DFT results

r2SCAN gives Cd on Sn's site in rutile SnO2 in P42/mnm (net spin 1 μB at charge -1 and 0 μB at charge -2) (remark: from an extrapolated curve; such barriers missed their lab check, and real ones can be far lower) a classical hole trapping barrier from configuration-coordinate potential energy curves, defect charge -2 before capture of 0.07 eV.
r2SCAN gives the vacancy-H pair (V_Si–Hᵢ) in α-quartz SiO₂ (M_tot = 2 μ_B at q = +1, M_tot = 1 μ_B at q = 0) (remark: one vibration describes it poorly; from an extrapolated curve; such barriers missed their lab check, and real ones can be far lower) a classical electron trapping barrier from configuration-coordinate potential energy curves, defect charge +1 before capture of 0.69 eV, a Marcus electron-capture barrier, q = +1 of 0.30 eV, a classical hole trapping barrier from configuration-coordinate potential energy curves, defect charge 0 before capture of 0.22 eV and an activation barrier for capture of a hole at charge 0, Marcus model of 0.23 eV.
HISS gives Ir on Ti's site in rutile TiO2 in P42/mnm (net spin 2 μB at charge +1 and 1 μB at charge 0) (remark: depends on the cell's size; the host also self-traps holes; such barriers missed their lab check, and real ones can be far lower) a classical hole trapping barrier from configuration-coordinate potential energy curves, defect charge 0 before capture of 0.35 eV and an activation barrier for capture of a hole at charge 0, Marcus model of 0.36 eV.
HISS gives Al on the Ti site (Al_Ti) in tetragonal SrTiO₃ in No. 140 (M_tot = 2 μ_B at q = +1, M_tot = 1 μ_B at q = 0) (remark: one charge is never the lowest (negative U); depends on the cell's size; may include a distortion of the host itself; from an extrapolated curve; such barriers missed their lab check, and real ones can be far lower) a classical electron trapping barrier from configuration-coordinate potential energy curves, defect charge +1 before capture of 0.74 eV, a Marcus electron-capture barrier, q = +1 of 0.65 eV, a classical hole trapping barrier from configuration-coordinate potential energy curves, defect charge 0 before capture of 0.07 eV and an activation barrier for capture of a hole at charge 0, Marcus model of 0.07 eV.
r2SCAN gives Pd on the Al site (Pd_Al) in w-AlN (M_tot = 1 μ_B at q = -2, M_tot = 0 μ_B at q = -3) (remark: the carrier changes its orbital on the way; such barriers missed their lab check, and real ones can be far lower) a classical electron trapping barrier from configuration-coordinate potential energy curves, defect charge -2 before capture of 0.03 eV and a Marcus electron-capture barrier, q = -2 of 0.03 eV.
HISS predicts that Pb on the Zn site (Pb_Zn) in wurtzite ZnO (M_tot = 0 μ_B at q = +2, M_tot = 1 μ_B at q = +1) (remark: from an extrapolated curve; such barriers missed their lab check, and real ones can be far lower) has a classical electron trapping barrier from configuration-coordinate potential energy curves, defect charge +2 before capture of 0.21 eV.
r2SCAN gives Ni on Y's site in cubic Y2O3 in Ia-3 (on the Y site with 6 O neighbours at a mean 2.28 Å, net spin 2 μB at charge -1 and 1 μB at charge -2, in a metastable form at charge -2) (remark: a real capture probably passes through an excited state; one vibration describes it poorly; the host also self-traps holes; from an extrapolated curve; such barriers missed their lab check, and real ones can be far lower) a classical hole trapping barrier from configuration-coordinate potential energy curves, defect charge -2 before capture of 1.22 eV and an activation barrier for capture of a hole at charge -2, Marcus model of 0.74 eV.
r2SCAN gives the F-F pair (F_C–Fᵢ) in 4H-SiC (at the k site of C, total magnetic moment 1 μ_B for q = +1 and 0 μ_B for q = 0) (remark: such barriers missed their lab check, and real ones can be far lower) a classical electron trapping barrier from configuration-coordinate potential energy curves, defect charge +1 before capture of 0.09 eV and a Marcus electron-capture barrier, q = +1 of 0.08 eV.
HSE06 gives P on the Si site (P_Si) in tetragonal ZrSiO₄ in No. 141 (μ_tot(q = -2) = 1 μB, μ_tot(q = -3) = 0 μB, q = -2 in a metastable atomic configuration) (remark: it has rearranged away from the named sites; one charge is never the lowest (negative U); such barriers missed their lab check, and real ones can be far lower) a classical electron trapping barrier from configuration-coordinate potential energy curves, defect charge -2 before capture of 0.00 eV, a Marcus electron-capture barrier, q = -2 of 0.00 eV and an activation barrier for capture of a hole at charge -3, Marcus model of 1.97 eV.
r2SCAN gives Ca on Hf's site next to a vacancy of O in monoclinic HfO2 in P21/c (on the O site with 3 Hf neighbours at a mean 2.08 Å, net spin 1 μB at charge +1 and 0 μB at charge 0) (remark: one charge is never the lowest (negative U); one charge would lose its carrier to a band; from an extrapolated curve; such barriers missed their lab check, and real ones can be far lower) a classical electron trapping barrier from configuration-coordinate potential energy curves, defect charge +1 before capture of 2.49 eV.
HISS gives Ga on Mg's site in MgO in Fm-3m (net spin 1 μB at charge 0 and 0 μB at charge -1) (remark: one charge is never the lowest (negative U); such barriers missed their lab check, and real ones can be far lower) a classical electron trapping barrier from configuration-coordinate potential energy curves, defect charge 0 before capture of 0.00 eV and a Marcus electron-capture barrier, q = 0 of 0.00 eV.
r2SCAN gives Sc on the Hf site (Sc_Hf) in ordered Hf₀.₅Zr₀.₅O₂ in No. 7 (M_tot = 1 μ_B at q = 0, M_tot = 0 μ_B at q = -1) (remark: the same atoms are lower as another defect; such barriers missed their lab check, and real ones can be far lower) a classical electron trapping barrier from configuration-coordinate potential energy curves, defect charge 0 before capture of 2.39 eV.
DD-r2SCAN gives an Al monovacancy (V_Al) in theta-Al₂O₃ (Al site type: 4 × O at mean 1.77 Å, spin polarization 1 μB at q = -2 and 0 μB at q = -3) (remark: an unsure charge correction; from an extrapolated curve; such barriers missed their lab check, and real ones can be far lower) a classical hole trapping barrier from configuration-coordinate potential energy curves, defect charge -3 before capture of 0.81 eV.
r2SCAN predicts that the Au-Bi pair (Au_Si–Bi_Si) in c-Si (μ_tot(q = +1) = 3 μB, μ_tot(q = 0) = 2 μB, q = 0 in a metastable atomic configuration) (remark: the spin is unsure; a lower electronic state was found; from an extrapolated curve; such barriers missed their lab check, and real ones can be far lower) has a classical electron trapping barrier from configuration-coordinate potential energy curves, defect charge +1 before capture of 1.37 eV.
HSE06 predicts that the Al-vacancy pair (Al_Si–V_N) in beta-Si₃N₄ in No. 176 (N site type: 3 × Si at mean 1.73 Å, spin polarization 0 μB at q = +2 and 1 μB at q = +1) (remark: one charge is never the lowest (negative U); from an extrapolated curve; such barriers missed their lab check, and real ones can be far lower) has a classical electron trapping barrier from configuration-coordinate potential energy curves, defect charge +2 before capture of 0.63 eV.
DD-r2SCAN gives the Al-O pair (Al_Zn–Oᵢ) in monoclinic InGaZnO₄ in No. 10 (ordered cations, spin moment of 0 μB in the +1 charge state and 1 μB in the 0 charge state, with the +1 state in a metastable geometry) (remark: a lower electronic state was found; one charge is never the lowest (negative U); such barriers missed their lab check, and real ones can be far lower) a classical hole trapping barrier from configuration-coordinate potential energy curves, defect charge 0 before capture of 0.03 eV.
HISS gives Sn on In's site next to a vacancy of O in bixbyite In2O3 in Ia-3 (on the In site with 6 O neighbours at a mean 2.19 Å, net spin 1 μB at charge +2 and 0 μB at charge +1) (remark: one charge is never the lowest (negative U); the pair isn't bound at some charges; the host also self-traps holes; such barriers missed their lab check, and real ones can be far lower) a classical hole trapping barrier from configuration-coordinate potential energy curves, defect charge +1 before capture of 0.61 eV.
HSE06 gives Te on As's site next to a vacancy of As in zinc-blende GaAs in F-43m (net spin 1 μB at charge +1 and 0 μB at charge 0) (remark: one charge is never the lowest (negative U); one vibration describes it poorly; from an extrapolated curve; such barriers missed their lab check, and real ones can be far lower) a classical hole trapping barrier from configuration-coordinate potential energy curves, defect charge 0 before capture of 0.01 eV and an activation barrier for capture of a hole at charge 0, Marcus model of 0.01 eV.
DD-r2SCAN gives Ir on the Ge site (Ir_Ge) in tetragonal GeO₂ (M_tot = 2 μ_B at q = +1, M_tot = 1 μ_B at q = 0) (remark: such barriers missed their lab check, and real ones can be far lower) a classical electron trapping barrier from configuration-coordinate potential energy curves, defect charge +1 before capture of 1.72 eV, a Marcus electron-capture barrier, q = +1 of 1.74 eV, a classical hole trapping barrier from configuration-coordinate potential energy curves, defect charge 0 before capture of 0.47 eV and an activation barrier for capture of a hole at charge 0, Marcus model of 0.45 eV.
r2SCAN predicts that Cd on Zr's site in monoclinic ZrO2 in P21/c (net spin 1 μB at charge -1 and 0 μB at charge -2) (remark: one charge is never the lowest (negative U); the host also self-traps holes; from an extrapolated curve; such barriers missed their lab check, and real ones can be far lower) has a classical hole trapping barrier from configuration-coordinate potential energy curves, defect charge -2 before capture of 0.02 eV and an activation barrier for capture of a hole at charge -2, Marcus model of 0.04 eV.
DD-r2SCAN gives the B-Li pair (B_Ga–Li_Ga) in wurtzite GaN (M_tot = 0 μ_B at q = 0, M_tot = 1 μ_B at q = -1) (remark: the same atoms are lower as another defect; a lower electronic state was found; the carrier changes its orbital on the way; one vibration describes it poorly; from an extrapolated curve; such barriers missed their lab check, and real ones can be far lower) a classical electron trapping barrier from configuration-coordinate potential energy curves, defect charge 0 before capture of 0.04 eV.
HSE06 gives N on B's site in BN in F-43m (net spin 1 μB at charge +1 and 0 μB at charge 0) (remark: from an extrapolated curve; such barriers missed their lab check, and real ones can be far lower) a classical electron trapping barrier from configuration-coordinate potential energy curves, defect charge +1 before capture of 1.71 eV and a classical hole trapping barrier from configuration-coordinate potential energy curves, defect charge 0 before capture of 0.92 eV.
HISS predicts that Ni on the Zn site (Ni_Zn) in cubic ZnTe (M_tot = 2 μ_B at q = 0, M_tot = 1 μ_B at q = -1) (remark: from an extrapolated curve; such barriers missed their lab check, and real ones can be far lower) has a classical hole trapping barrier from configuration-coordinate potential energy curves, defect charge -1 before capture of 1.22 eV.
HSE06 gives the C-H pair (C_O–Hᵢ) in monoclinic Ga₂O₃ (3-fold Ga-coordinated O site, mean distance 1.91 Å, total magnetic moment 0 μB for q = +1 and 1 μB for q = 0, metastable configuration for q = +1) (remark: a lower electronic state was found; one charge is never the lowest (negative U); one vibration describes it poorly; the host also self-traps holes; such barriers missed their lab check, and real ones can be far lower) a classical hole trapping barrier from configuration-coordinate potential energy curves, defect charge 0 before capture of 0.02 eV.
DD-r2SCAN predicts that W on the In site (W_In) in cubic InP in No. 216 (M_tot = 2 μ_B at q = +1, M_tot = 1 μ_B at q = 0) (remark: from an extrapolated curve; such barriers missed their lab check, and real ones can be far lower) has a classical electron trapping barrier from configuration-coordinate potential energy curves, defect charge +1 before capture of 0.05 eV.
HSE06 gives Co on the La site (Co_La) in hexagonal La₂O₃ in No. 164 (μ_tot(q = -1) = 3 μB, μ_tot(q = -2) = 2 μB, q = -1 in a metastable atomic configuration) (remark: it has rearranged away from the named sites; a real capture probably passes through an excited state; such barriers missed their lab check, and real ones can be far lower) a classical electron trapping barrier from configuration-coordinate potential energy curves, defect charge -1 before capture of 0.06 eV and a Marcus electron-capture barrier, q = -1 of 0.05 eV.